Computed values

1. NbPo2 (R3m, rhombohedral): r2SCAN+rVV10 magnetization M 0.3 μB per atom